First-principles data

Q: What does HSE06 on r²SCAN geometries give for an O atom (bonded to 3 Ga and 1 Zn at 1.85 to 2.18 Å) in amorphous InGaZnO4 (cooled at 3 K/ps) (defect-free, quenched sample 8) (remark: such values missed their lab check; a learned potential made the glass)?
A: The C_Q(¹⁷O) is -2.50 MHz.